{"formula": "tetragonal Gd₃HfO", "sg": "P4̄m2, tetragonal", "xc": "DFT (PBEsol)", "density [g/cm³]": 10.11, "mean distance to the nearest neighbour [Å]": 2.588, "lattice constant a [Å]": 4.782, "lattice constant c [Å]": 4.784, "mean distance from the Hf site to its 12 nearest neighbours [Å]": 3.382}
{"formula": "In4MnPd5", "sg": "P4/mmm", "xc": "r2SCAN meta-GGA", "remark": "not the ground state", "density [g/cm³]": 10.25, "mean distance to the nearest neighbour [Å]": 2.794, "lattice constant a [Å]": 3.245, "lattice constant c [Å]": 16.10, "mean distance from the In site to its first shell of neighbours [Å]": 2.981}
{"formula": "orthorhombic HfInSn", "sg": "Cmcm, orthorhombic", "xc": "r2SCAN meta-GGA", "density [g/cm³]": 10.26, "mean distance to the nearest neighbour [Å]": 2.954, "lattice constant a [Å]": 4.150, "lattice constant b [Å]": 15.38, "lattice constant c [Å]": 4.176, "mean distance from the Hf site to its 12 nearest neighbours [Å]": 3.181}
{"formula": "trigonal MgHfN₂", "sg": "P3m1, trigonal", "xc": "HSE06 hybrid DFT", "density [g/cm³]": 7.720, "mean distance to the nearest neighbour [Å]": 2.074, "lattice constant a [Å]": 3.249, "lattice constant c [Å]": 5.429, "mean distance from the Mg site to its 4 nearest neighbours [Å]": 2.119}
{"formula": "tetragonal CrRuFe₂", "sg": "P4/mmm, tetragonal", "xc": "DFT (PBEsol)", "remark": "doubtful", "density [g/cm³]": 9.661, "mean distance to the nearest neighbour [Å]": 2.509, "lattice constant a [Å]": 3.548, "lattice constant c [Å]": 3.615, "mean distance from the Cr site to its 12 nearest neighbours [Å]": 2.525}
{"formula": "hexagonal CuMnS₂", "sg": "P6₃/mmc, hexagonal", "xc": "DFT (PBEsol)", "density [g/cm³]": 4.832, "mean distance to the nearest neighbour [Å]": 2.174, "lattice constant a [Å]": 3.247, "lattice constant c [Å]": 13.74, "mean distance from the Mn site to its 6 nearest neighbours [Å]": 2.279}
{"formula": "CsCl-type CsBr", "sg": "Pm-3m", "xc": "HSE06 hybrid DFT", "density [g/cm³]": 4.268, "mean distance to the nearest neighbour [Å]": 3.775, "lattice constant a [Å]": 4.358, "mean distance from the Cs site to its 8 nearest neighbours [Å]": 3.775, "expt.": "density = 4.456 g/cm³ (single crystal, 298 K), a = 4.296 Å (CsCl type)"}
{"formula": "orthorhombic MgSn₂HgSe₄", "sg": "Cmmm, orthorhombic", "xc": "r2SCAN meta-GGA", "density [g/cm³]": 6.543, "mean distance to the nearest neighbour [Å]": 2.854}